| Compound | Theory | Energy from the start [eV] |
|---|---|---|
| Si: the Si(001) surface with 3 Ge and 1 Si added, structure a57764 | PBEsol | -0.76 |